Calculated properties

a collision-limit estimate on r2SCAN-D4//PBE0-D3(BJ) gives the gas-phase reaction GeCl → Ge + Cl (remark: not checked against measurements) a log10 k$_∞$ (s⁻¹), upper bound, 200 °C of -29.6, a log10 k$_∞$ (s⁻¹), upper bound, 300 °C of -21.9 and a log10 k$_∞$ (s⁻¹), upper bound, 400 °C of -16.5.
a collision-limit estimate on ωB97M(2)//PBE0-D3(BJ) gives the gas-phase reaction [GaCl2(OtBu)]2 → 2 GaCl2(OtBu) (remark: not checked against measurements) a log10 k$_∞$ (s⁻¹), upper bound, 200 °C of -6.4, a log10 k$_∞$ (s⁻¹), upper bound, 300 °C of -1.6 and a log10 k$_∞$ (s⁻¹), upper bound, 400 °C of 1.7.
a collision-limit estimate on r2SCAN-D4//PBE0-D3(BJ) gives the gas-phase reaction TiCp(NEt2)3 → TiCp(NEt2)2 + NEt2 (remark: not checked against measurements) a log10 k$_∞$ (s⁻¹), upper bound, 200 °C of -6.5, a log10 k$_∞$ (s⁻¹), upper bound, 300 °C of -1.7 and a log10 k$_∞$ (s⁻¹), upper bound, 400 °C of 1.7.
a collision-limit estimate on r2SCAN-D4//PBE0-D3(BJ) gives the gas-phase reaction Si(NH2)2(NMe2)2 → Si(NH2)2(NMe2) + NMe2 (remark: not checked against measurements) a log10 k$_∞$ (s⁻¹), upper bound, 200 °C of -20.2, a log10 k$_∞$ (s⁻¹), upper bound, 300 °C of -13.1 and a log10 k$_∞$ (s⁻¹), upper bound, 400 °C of -8.0.